Q: What does transition-state theory on RPBE with PBEsol's prefactor give for a lead adatom on ruthenium (10-10) (remark: the same calculation in r2SCAN+rVV10 missed its lab check on barriers; the program warned about an electronic state; the slab's magnetism may be an artefact)?
A: The hopping rate per path in the second easiest direction at 25 °C is 0.0079 s⁻¹, the hopping rate per path in the second easiest direction at 100 °C is 5.7 s⁻¹, the hopping rate per path in the second easiest direction at 250 °C is 10000 s⁻¹ and the hopping rate per path in the second easiest direction at 400 °C is 650000 s⁻¹.

Q: What does transition-state theory on rev-vdW-DF2 give for a single adsorbed gallium atom on the uncovered (100) facet of c-TaN in its distorted geometry (remark: the same calculation in r2SCAN+rVV10 missed its lab check on barriers; a soft, vacancy-free slab, unlike the real crystal)?
A: The hopping rate per path in the second easiest direction at 25 °C is 350000 s⁻¹, the hopping rate per path in the second easiest direction at 100 °C is 7.7e+06 s⁻¹, the hopping rate per path in the second easiest direction at 250 °C is 2.6e+08 s⁻¹ and the hopping rate per path in the second easiest direction at 400 °C is 1.9e+09 s⁻¹.

Task: estimate the transition-state theory on rev-vdW-DF2 result for an isolated Ru atom adsorbed on the bare (101) facet of anatase TiO2 (remark: the same calculation in r2SCAN+rVV10 missed its lab check on barriers; the search for paths was incomplete; a saddle lies slightly off the traced path; it lies within the top layers, so is no ordinary adatom; assumes that the spin changes freely along the path; the prefactor is assumed, and may be tenfold off).
Answer: hopping rate per path in the second easiest direction at 25 °C 1.9e-19 s⁻¹, hopping rate per path in the second easiest direction at 100 °C 5e-13 s⁻¹, hopping rate per path in the second easiest direction at 250 °C 1.2e-05 s⁻¹ and hopping rate per path in the second easiest direction at 400 °C 0.15 s⁻¹

Q: What does transition-state theory on rev-vdW-DF2 with r2SCAN+rVV10's prefactor give for an adsorbed Zn monomer on the p(2×2) buckled-dimer phase of clean Ge(100) (remark: the same calculation in r2SCAN+rVV10 missed its lab check on barriers)?
A: The hopping rate per path in the second easiest direction at 25 °C is 36000 s⁻¹, the hopping rate per path in the second easiest direction at 100 °C is 2e+06 s⁻¹, the hopping rate per path in the second easiest direction at 250 °C is 2e+08 s⁻¹ and the hopping rate per path in the second easiest direction at 400 °C is 2.5e+09 s⁻¹.